{"formula": "Y6Fe13Sn", "sg": "I4/mcm, no. 140", "xc": "r²SCAN, with faces that a learned potential relaxed and DFT didn't", "5 nm particle formation energy from slabs optimized with a machine learning potential rather than DFT [eV per atom]": 0.087}
{"formula": "NbI2", "sg": "I-4m2", "xc": "optB86b-vdW, with faces that a learned potential relaxed and DFT didn't", "5 nm particle formation energy from slabs optimized with a machine learning potential rather than DFT [eV per atom]": -0.337}
{"formula": "KNaRh2Sn5", "sg": "I4/mcm", "case": "face: (0 0 1)", "xc": "r²SCAN, with faces that a learned potential relaxed and DFT didn't", "5 nm particle formation energy from slabs optimized with a machine learning potential rather than DFT [eV per atom]": -0.187}
{"formula": "DyGaO3", "sg": "Fddd", "xc": "r²SCAN, with faces that a learned potential relaxed and DFT didn't", "5 nm particle formation energy from slabs optimized with a machine learning potential rather than DFT [eV per atom]": -2.874}